First-principles data

## amorphous indium magnesium zinc oxide (In:Mg:Zn = 3:1:2 in atomic ratio) with interstitial hydrogen, averaged across sites
HISS + transition-state theory with r²SCAN prefactors results
remark: a learned potential made the glass; not checked against measurements; in r2SCAN it would probably ionise first at some sites
log10 of the lowest-barrier hop's rate per second (charge -1, H moves among the metals, at 100 °C): 3.2
log10 of the lowest-barrier hop's rate per second (charge -1, H moves among the metals, at 250 °C): 6.2
log10 of the lowest-barrier hop's rate per second (charge -1, H moves among the metals, at 400 °C): 7.8

## interstitial O in amorphous In-Ga-Zn oxide (In:Ga:Zn = 10:1:1), mean over sites
r²SCAN + transition-state theory results
remark: a learned potential made the glass; not checked against measurements; it may sooner change its charge at most sites; a lower hop is often missed
log10 of the lowest-barrier hop's rate per second (charge -2, the spare oxide ion moves on, at 100 °C): 0.2
log10 of the lowest-barrier hop's rate per second (charge -2, the spare oxide ion moves on, at 250 °C): 3.8
log10 of the lowest-barrier hop's rate per second (charge -2, the spare oxide ion moves on, at 400 °C): 5.9

## V_O+H complex in a-InSnO with In:Sn = 9:1, averaged across sites
HISS + transition-state theory with r²SCAN prefactors results
remark: a learned potential made the glass; not checked against measurements; in r2SCAN it would probably ionise first at most sites
log10 of the lowest-barrier hop's rate per second (charge +1, H moves among the metals, at 100 °C): -7.3
log10 of the lowest-barrier hop's rate per second (charge +1, H moves among the metals, at 250 °C): -1.5
log10 of the lowest-barrier hop's rate per second (charge +1, H moves among the metals, at 400 °C): 1.8

## amorphous indium gallium zinc oxide (In:Ga:Zn = 1:2:1 in atomic ratio) with interstitial oxygen, averaged across sites
HSE06 + transition-state theory with r²SCAN prefactors results
remark: a learned potential made the glass; not checked against measurements; it may sooner change its charge at most sites; a lower hop is often missed
log10 of the lowest-barrier hop's rate per second (charge 0, the O-O bond passes to another pair of O, at 100 °C): -7.6
log10 of the lowest-barrier hop's rate per second (charge 0, the O-O bond passes to another pair of O, at 250 °C): -1.7
log10 of the lowest-barrier hop's rate per second (charge 0, the O-O bond passes to another pair of O, at 400 °C): 1.6

## O vacancy in amorphous In-Ga-Sn-Zn oxide (In:Ga:Sn:Zn = 2:1:1:2), averaged across sites
HSE06 (relaxed in HSE06) + transition-state theory with r²SCAN prefactors results
remark: a learned potential made the glass; not checked against measurements; leaves out hops that are too fast for the theory, which lowers the mean
log10 of the lowest-barrier hop's rate per second (charge +2, the vacancy moves, at 100 °C): 4.5
log10 of the lowest-barrier hop's rate per second (charge +2, the vacancy moves, at 250 °C): 6.8
log10 of the lowest-barrier hop's rate per second (charge +2, the vacancy moves, at 400 °C): 8.1

## F occupying the oxygen site in underdense a-InGaZnO4 (ρ = 4.75 g cm⁻³), averaged across sites
r²SCAN + transition-state theory results
remark: a learned potential made the glass; not checked against measurements; a lower hop is often missed; one hop doesn't show how mobile it is
log10 of the lowest-barrier hop's rate per second (charge +1, F moves to another place, at 100 °C): -8.4
log10 of the lowest-barrier hop's rate per second (charge +1, F moves to another place, at 250 °C): -2.1
log10 of the lowest-barrier hop's rate per second (charge +1, F moves to another place, at 400 °C): 1.3

## single N2 molecule in an interstitial position in amorphous 3:1 In-Ga oxide, mean over near-void sites
HSE06 + transition-state theory with r²SCAN prefactors results
remark: a learned potential made the glass; not checked against measurements; a lower hop is often missed; one hop doesn't show how mobile it is
log10 of the lowest-barrier hop's rate per second (charge 0, N2 moves to another place, at 100 °C): -12.2
log10 of the lowest-barrier hop's rate per second (charge 0, N2 moves to another place, at 250 °C): -5.1
log10 of the lowest-barrier hop's rate per second (charge 0, N2 moves to another place, at 400 °C): -1.2

## O-site Cl in amorphous In-Zn mixed oxide ([In]:[Zn] = 1:5), averaged across sites
r²SCAN + transition-state theory results
remark: a learned potential made the glass; not checked against measurements; a lower hop is often missed; one hop doesn't show how mobile it is
log10 of the lowest-barrier hop's rate per second (charge +1, Cl moves to another place, at 100 °C): -3.2
log10 of the lowest-barrier hop's rate per second (charge +1, Cl moves to another place, at 250 °C): 1.3
log10 of the lowest-barrier hop's rate per second (charge +1, Cl moves to another place, at 400 °C): 3.8